We ran transition-state theory on r²SCAN+rVV10 (no better than guessing on published processes) on the initial uptake of bis(cyclopentadienyl)dimethylhafnium after the inhibitor bis(dimethylamino)dimethylsilane (100 Pa; a full layer wherever it stays) on bare W(110) vs. a-SiO2 (4.1 OH/nm²) (partial pressure of the precursor: 10 Pa) (remark: this method missed its lab check on sticking probabilities; first steps on ideal surfaces, not a film's selectivity; one patch of a glass that a learned potential made; the limits are for a further step that takes 1 s or no time; the slab has a lower form; this approach missed its lab check on selectivity; uptake on SiO2 is rough; uptake on W(110) is rough) and found that its lower limit of log10 of the uptake rate on W(110) over that on SiO2 (150 °C) is -13.5, its lower limit of log10 of the uptake rate on W(110) over that on SiO2 (250 °C) is -13.6, its lower limit of log10 of the uptake rate on W(110) over that on SiO2 (350 °C) is -13.7, its upper limit of log10 of the uptake rate on W(110) over that on SiO2 (150 °C) is -7.2, its upper limit of log10 of the uptake rate on W(110) over that on SiO2 (250 °C) is -6.1 and its upper limit of log10 of the uptake rate on W(110) over that on SiO2 (350 °C) is -5.4.